First-principles data

bare α-quartz SiO2(0001) closed by siloxane bridges, etch step (*O)3SiF + HF(g) → (*O)2SiF2 + *OH (HF breaking the Si-O back bond; once the site has reacted with 1 HF), 1.44 nm² surface cell
functional: HSE06-D3(BJ)//r2SCAN+rVV10 with a ωB97M-V cluster correction
remark: not checked against measurements
adsorption energy before reaction (negative if bound): -0.29 eV
reaction energy (from the separated reactants to the product): 0.21 eV

Ge(100)-(2×1), with one H on each dimer atom, reaction Ge-H* + GaMe3 → Ge-Me* + GaHMe2 (ligand's swap with surface hydrogen), 1.28 nm² cell
functional: r2SCAN+rVV10
remark: not checked against measurements
adsorption energy before reaction (negative if bound): -0.53 eV
reaction energy (from the separated reactants to the separated products): 0.02 eV
reaction energy (from the separated reactants to the adsorbed products, before desorption): -0.49 eV
desorption energy of the gaseous product: 0.51 eV

Si(100)-(2×1) with a monolayer of hydrogen (one H on every dimerized Si), reaction Si-H* + InMe2(dmp) → Si-InMe(dmp)* + CH4 (ligand exchange on a hydrogen-ended surface; dmp = 3-dimethylaminopropyl), 1.18 nm² supercell
functional: RPBE//r2SCAN+rVV10
remark: not checked against measurements
adsorption energy before reaction (negative if bound): 0.41 eV
reaction energy (from the separated reactants to the separated products): -0.78 eV
reaction energy (from the separated reactants to the separated products, at the best site found): -0.77 eV
reaction energy (from the separated reactants to the adsorbed products, before desorption): -0.14 eV

β-Si3N4(0001) with 6.0 NH2 and 6.0 NH per nm², reaction N-SiBr3* + NH3 → N-SiBr2(NH2)* + HBr (co-reactant's ligand exchange; following N-H* + SiBr4 → N-SiBr3* + HBr; the grafted Si is bonded to one NH of the surface), 1.50 nm² cell
functional: RPBE//r2SCAN+rVV10
remark: not checked against measurements
adsorption energy before reaction (negative if bound): 0.16 eV
reaction energy (from the separated reactants to the separated products): 0.28 eV
reaction energy (from the separated reactants to the separated products, at the best site found): 0.16 eV
reaction energy (from the separated reactants to the adsorbed products, before desorption): 0.28 eV
desorption energy of the gaseous product: 0.01 eV

amorphous HfO2 with 6.7 F per nm², ligand transfer F* + Ga(CH3)3 → CH3* + GaF(CH3)2, which hands CH3 to a top Hf atom (originally bonded to 5 F and 1 O), 1.19 nm² cell
functional: HSE06-D3(BJ)//r2SCAN+rVV10
remark: not checked against measurements; one patch of a glass that a learned potential made; the surface is metastable, as it has a lower form
adsorption energy before reaction (negative if bound): -1.06 eV
reaction energy (from the separated reactants to the separated products): 0.92 eV
reaction energy (from the separated reactants to the adsorbed products, before desorption): -0.65 eV
desorption energy of the gaseous product: 1.57 eV

adsorbate-free GaAs(111)A in its (2×2) phase, reaction H2O(g) → OH* + H* (dissociative adsorption; OH goes to the Ga atom and H to the As atom) at two bonded surface atoms (bare Ga and bare As), 1.66 nm² surface cell
functional: ωB97M-V//r2SCAN+rVV10
remark: not checked against measurements
adsorption energy before reaction (negative if bound): -0.51 eV
reaction energy (from the separated reactants to the product): -0.19 eV

hydroxylated β-Ga2O3(010), with 5.8 terminal OH and 5.8 bridging OH per nm², reaction OH* + HCOOH → O2CH* + H2O (surface group's replacement), 1.37 nm² cell
functional: rev-vdW-DF2//r2SCAN+rVV10
remark: not checked against measurements
adsorption energy before reaction (negative if bound): -0.96 eV
reaction energy (from the separated reactants to the separated products): -0.34 eV
reaction energy (from the separated reactants to the separated products, at the best site found): -0.46 eV
reaction energy (from the separated reactants to the adsorbed products, before desorption): -1.03 eV
desorption energy of the gaseous product: 0.69 eV

non-crystalline Si2N2O with functional groups at areal densities of 1.7 nm⁻² (NH2), 3.4 nm⁻² (OH) and 3.4 nm⁻² (NH), etch step (*O)Si(OH)3 + H2O(g) → *OH + Si(OH)4(g) (H2O breaking the last Si-O back bond, with a neighbouring group of the surface as the proton's relay; once the site has reacted with 2 H2O), initial d(Si-O) = 1.62, 1.63, 1.63, 1.68 Å at the reacting Si, 1.68 Å bond broken, cell area 1.18 nm²
functional: r2SCAN+rVV10
remark: not checked against measurements; one patch of a glass that a learned potential made; one site of one small amorphous model; the surface is metastable, as it has a lower form
adsorption energy before reaction (negative if bound): -0.70 eV

Si0.5Ge0.5(100) 2×1 with a single Cl bonded to each dimer atom, etch step Cl2(g) → 2 Cl (together on the site's own Si), with the surface's Ge-Si (the named bond) and Si-Cl parted, and Ge-Cl formed (the first reaction of Cl2 near the Si-Ge back bond of (*Ge)(*Si)SiCl2; once the site has reacted with 1 Cl2), 1.22 nm² surface cell
functional: HSE06-D3(BJ)//r2SCAN+rVV10 with a ωB97M-V cluster correction
remark: not checked against measurements; includes the strain of a crowded layer; one random arrangement of the alloy
adsorption energy before reaction (negative if bound): -0.21 eV
reaction energy (from the separated reactants to the product): -2.33 eV

anatase TiO2(001) without adsorbates, etch step CCl4(g) → CCl3 (near the surface, with no covalent bond to it) + Cl (on 1 Ti), with the surface's Ti-O and Ti-O parted, where the CCl3 is held as a cation (CCl4 breaking its C-Cl bond), 1.28 nm² surface cell
functional: HSE06-D3(BJ)//r2SCAN+rVV10
remark: not checked against measurements; the surface is metastable, as it has a lower form
adsorption energy before reaction (negative if bound): -0.69 eV
reaction energy (from the separated reactants to the product): -0.15 eV

hydroxylated bixbyite In2O3(111), with 3.4 bridging OH per nm², reaction O-H* + Ti(OiPr)4 → O-Ti(OiPr)3* + iPrOH (first ligand exchange), 1.78 nm² cell
functional: rev-vdW-DF2//r2SCAN+rVV10
remark: not checked against measurements; a more strongly bound state lies off this path
adsorption energy before reaction (negative if bound): -1.77 eV

AlN(10-10) clean surface, reaction Mg(C5H5)2(g) → MgC5H5* + C5H5* (dissociative adsorption; MgC5H5 goes to the Al atom and C5H5 to the N atom) at two top atoms that face each other across a trough (bare Al and bare N), 1.23 nm² surface cell
functional: RPBE//r2SCAN+rVV10
remark: not checked against measurements
adsorption energy before reaction (negative if bound): -1.39 eV
reaction energy (from the separated reactants to the product, at the best site found): 1.52 eV

chlorinated α-Al2O3(0001), with 5.1 terminal Cl and 5.1 bridging OH per nm², reaction O-H* + Ta(NMe2)5 → O-Ta(NMe2)4* + HNMe2 (first ligand exchange), 1.37 nm² cell
functional: rev-vdW-DF2//r2SCAN+rVV10
remark: not checked against measurements
adsorption energy before reaction (negative if bound): -0.46 eV
reaction energy (from the separated reactants to the separated products, at the best site found): 0.53 eV

hydroxylated monoclinic ZrO2(-111), with 2.3 terminal OH, 2.3 bridging OH and 2.3 H2O per nm², reaction O-H* + SiH(NMe2)3 → O-SiH(NMe2)2* + HNMe2 (first ligand exchange), 1.33 nm² cell
functional: RPBE//r2SCAN+rVV10
remark: not checked against measurements
adsorption energy before reaction (negative if bound): 0.62 eV
reaction energy (from the separated reactants to the separated products): -0.21 eV
reaction energy (from the separated reactants to the separated products, at the best site found): 0.01 eV
reaction energy (from the separated reactants to the adsorbed products, before desorption): 0.11 eV
desorption energy of the gaseous product: -0.32 eV

(01-12)-oriented InF3 surface, ligand transfer F* + SiCl4 → Cl* + SiFCl3, which hands Cl to a top In atom (originally bonded to 6 F; already with 1 Cl in place of as many F), 1.17 nm² surface cell
functional: HSE06-D3(BJ)//r2SCAN+rVV10
remark: not checked against measurements
adsorption energy before reaction (negative if bound): -0.50 eV
reaction energy (from the separated reactants to the separated products, in the surface's lowest form found): -0.52 eV

amorphous AlOF, ligand transfer F* + AlCl2(CH3) → Cl* + AlFCl(CH3), which hands Cl to a top Al atom (originally bonded to 4 F and 2 O), 1.39 nm² surface cell
functional: rev-vdW-DF2//r2SCAN+rVV10
remark: not checked against measurements; one site of one small amorphous model; the starting site has a lower form
adsorption energy before reaction (negative if bound): -1.39 eV
reaction energy (from the separated reactants to the separated products): 0.06 eV
reaction energy (from the separated reactants to the adsorbed products, before desorption): -1.06 eV
desorption energy of the gaseous product: 1.12 eV